When an O atom (bonded to 1 In and 3 Zn; to 1 In, 1 Ga and 2 Zn without the defect; 2.25 Å from the defect) at an O vacancy (charge +2; the missing O was bonded to 1 In, 1 Ga and 2 Zn; nearest metals Zn at 1.6 Å, In at 2.3 Å, Zn at 2.3 Å, Ga at 2.7 Å and In at 3.4 Å) in a-InGaZnO4 cooled at a rate of 270 × 10¹² K/s is calculated with HSE06 on r²SCAN geometries (remark: such values missed their lab check; a learned potential made the glass), the ¹⁷O quadrupole coupling constant (C_Q) is 2.20 MHz.